Within DFT (r2SCAN), Ir6Zn5Ge [Cmmm] is found to have a density of electronic states g(E) within roughly 0.4 eV on either side of the Fermi level of 0.423 states/eV per atom. MgLaRh4 [No. 216] was studied in AM05, where its density of electronic states g(E) within roughly 0.4 eV on either side of the Fermi level equals 0.978 states/eV per atom. Within r2SCAN+D3(BJ)-ATM+SOC, Sc2AsTe [No. 12] is found to have a density of electronic states g(E) within roughly 0.4 eV on either side of the Fermi level of 0.464 states/eV per atom. Within optB88-vdW, a Ti_Ta center in ordered Ta0.4Nb0.6Ru [No. 10] (substituted fraction x = 1/6) is found to have a density of electronic states g(E) within roughly 0.4 eV on either side of the Fermi level of 0.641 states/eV per atom. Within mBEEF, Ta8Nb [No. 139] is found to have a density of electronic states g(E) within roughly 0.4 eV on either side of the Fermi level of 1.354 states/eV per atom. Sn2Ag3AuIn2Bi2 [No. 156] was studied in DFT (r2SCAN), where its density of electronic states g(E) within roughly 0.4 eV on either side of the Fermi level equals 0.377 states/eV per atom. Y6BSe3S2 [No. 12] was studied in DFT (r2SCAN), where its density of electronic states g(E) within roughly 0.4 eV on either side of the Fermi level equals 0.336 states/eV per atom. ordered Ta0.5Nb0.5S2 [No. 10] was studied in rVV10, where its density of electronic states g(E) within roughly 0.4 eV on either side of the Fermi level equals 0.525 states/eV per atom and its energy relative to the composition-weighted average of TaS2 and NbS2 in their R-3m forms equals -3.053 meV atom⁻¹. Within DFT (PBEsol), an As_Sc center in rock-salt scandium monosulphide (substituted fraction x = 1/16) is found to have a density of electronic states g(E) within roughly 0.4 eV on either side of the Fermi level of 0.609 states/eV per atom. Within r2SCAN+rVV10, Ga substituting for Zn in BaNi3Zn2 [P6/mmm] (25% Ga) is found to have a density of electronic states g(E) within roughly 0.4 eV on either side of the Fermi level of 0.477 states/eV per atom. ScTaRuFe [No. 216] was studied in DFT (r2SCAN) (remark: doubtful), where its density of electronic states g(E) within roughly 0.4 eV on either side of the Fermi level equals 0.305 states/eV per atom. Within DFT (r2SCAN), Ni substituting for Ir in IrRh7 [Fm-3m] (1 in 4) is found to have a density of electronic states g(E) within roughly 0.4 eV on either side of the Fermi level of 1.287 states/eV per atom.